orthorhombic Ba3P4 (Fdd2, No. 43) by r2SCAN+rVV10 -> elastic modulus c44 22.6 GPa, elastic modulus c55 19.5 GPa, elastic modulus c66 26.4 GPa
monoclinic Mn2O8Ti3 (C2/m, No. 12) by r2SCAN+U -> elastic modulus c44 67.4 GPa, elastic modulus c55 48.7 GPa, elastic modulus c66 17.8 GPa, elastic modulus c15 18.7 GPa, elastic modulus c25 -8.2 GPa, elastic modulus c35 -56.9 GPa
monoclinic Ge2SbTe4 (C2/m, No. 12) by r2SCAN+rVV10 -> elastic modulus c11 56.6 GPa, elastic modulus c12 29.8 GPa, elastic modulus c13 31.9 GPa, elastic modulus c22 66.7 GPa, elastic modulus c23 28.9 GPa, elastic modulus c33 59.8 GPa
orthorhombic B2Se6Sr (Cmc21, No. 36) by r2SCAN+rVV10 -> elastic modulus c11 41.5 GPa, elastic modulus c12 34.5 GPa, elastic modulus c13 16.8 GPa, elastic modulus c22 57.0 GPa, elastic modulus c23 15.5 GPa, elastic modulus c33 32.9 GPa
monoclinic AlSbTi4 (C2/m, No. 12) by DFT (r2SCAN) -> elastic modulus c11 206 GPa, elastic modulus c12 96.0 GPa, elastic modulus c13 75.0 GPa, elastic modulus c22 176 GPa, elastic modulus c23 94.4 GPa, elastic modulus c33 195 GPa
tetragonal Nb2PtRh (P4/mmm, No. 123) by DFT (r2SCAN) -> elastic modulus c11 312 GPa, elastic modulus c12 239 GPa, elastic modulus c13 166 GPa, elastic modulus c33 428 GPa, elastic modulus c44 135 GPa, elastic modulus c66 153 GPa
rhombohedral F6RhRu (R-3, No. 148) by DFT (r2SCAN) -> elastic modulus c15 -1.1 GPa
triclinic As6Ba2O11 (P1, No. 1) by DFT (r2SCAN) -> elastic modulus c45 1.1 GPa, elastic modulus c46 -1.3 GPa, elastic modulus c56 -5.3 GPa
monoclinic Nb9Ta2 (C2/m, No. 12) by DFT (r2SCAN) -> elastic modulus c46 -16.5 GPa
orthorhombic PtSnSrZn2 (Imm2, No. 44) by DFT (r2SCAN) -> elastic modulus c11 106 GPa, elastic modulus c12 29.1 GPa, elastic modulus c13 56.6 GPa, elastic modulus c22 94.6 GPa, elastic modulus c23 68.0 GPa, elastic modulus c33 105 GPa
orthorhombic Ca2MoO4 (Pbca, No. 61) by r2SCAN+U -> elastic modulus c44 65.7 GPa, elastic modulus c55 63.4 GPa, elastic modulus c66 82.0 GPa
monoclinic Ca3MnO4 (C2/m, No. 12) by r2SCAN+U -> elastic modulus c46 5.8 GPa